With G0W0@r²SCAN, we obtain for L21 Zn2AuAg a G0W0 electron inelastic scattering length at 2 eV of 27.0 nm and a hole IMFP at 2 eV (G0W0) of 15.5 nm. With G0W0@r²SCAN, we obtain for RuCrV4 (space group Cmmm) a G0W0 electron inelastic scattering length at 2 eV of 2.4 nm, a G0W0 electron inelastic scattering length at 5 eV of 1.1 nm, a quasihole lifetime at 2 eV from one-shot GW of 5.4 fs and a hole IMFP at 2 eV (G0W0) of 1.1 nm.